Calculated properties

BAs (F-43m) with Ge on 1.56% of the As sites (5.7×10²⁰ cm⁻³), periodic array of neutral dopants, at the undoped r2SCAN lattice, no spin-orbit coupling
functional: r2SCAN meta-GGA
remark: not checked against measurements
impurity scattering potential for holes (rms matrix element times cell volume) at q = 0.57 Å⁻¹ and 0.35 eV from the valence band edge: 33 eV Å³

V-doped 2H-MoS2 (P63/mmc) with 3.12% of Mo sites substituted (5.8×10²⁰ cm⁻³), layered bulk, periodic dopants (q = 0), undoped r2SCAN+rVV10 cell, w/o SOC
functional: HSE06 on r2SCAN+rVV10 geometries
remark: not checked against measurements
impurity scattering potential for holes (rms matrix element times cell volume) at q = 0.57 Å⁻¹ and 0.48 eV from the valence band edge: 120 eV Å³

ZnTe (F-43m) with N on 1.56% of the Te sites (2.8×10²⁰ cm⁻³), periodic array of neutral dopants, at the undoped r2SCAN+rVV10 lattice, no spin-orbit coupling
functional: r2SCAN meta-GGA
remark: not checked against measurements
impurity scattering potential for holes (rms matrix element times cell volume) at q = 0.45 Å⁻¹ and 0.14 eV from the valence band edge: 7 eV Å³

crystalline GaAlAs2 (P-4m2) with 3.4×10²⁰ cm⁻³ of Zn impurities at 3.12% Al-site occupancy, periodically doped ordered alloy, neutral impurities, r2SCAN cell parameters from before doping, excluding SOC
functional: r2SCAN meta-GGA
remark: not checked against measurements
impurity scattering potential for holes (rms matrix element times cell volume) at q = 0.48 Å⁻¹ and 0.17 eV from the valence band edge: 52 eV Å³

InAlP2 (P-4m2) with Si on 1.56% of the P sites (3.4×10²⁰ cm⁻³), ordered alloy, periodic array of neutral dopants, at the undoped r2SCAN lattice, no spin-orbit coupling
functional: TASK on r2SCAN geometries
remark: not checked against measurements
impurity scattering potential for holes (rms matrix element times cell volume) at q = 0.48 Å⁻¹ and 0.17 eV from the valence band edge: 220 eV Å³

F-43m InP containing 6.1×10²⁰ cm⁻³ of Mn_In defects (3.12% of In sites), periodic charge-neutral dopants, lattice of the undoped crystal from vdW-corrected r2SCAN (rVV10), site point group -43m, no spin-orbit coupling
functional: TASK on r2SCAN geometries
remark: not checked against measurements
impurity scattering potential for holes (rms matrix element times cell volume) at q = 0.53 Å⁻¹ and 0.23 eV from the valence band edge: 100 eV Å³

heavily Mg-doped 4H-SiC (P6_3mc) with 6.25% substitution on the C sublattice (3.0×10²¹ cm⁻³), periodic array of neutral dopants, site beside 4 Si (quasi-cubic), at the undoped r2SCAN lattice, site symmetry 1, no spin-orbit coupling
functional: r2SCAN meta-GGA
remark: not checked against measurements; the structure may be peculiar to so small a cell; another form is close in energy, and other methods may prefer it
impurity scattering potential for holes (rms matrix element times cell volume) at q = 1.18 Å⁻¹ and 0.60 eV from the valence band edge: 72 eV Å³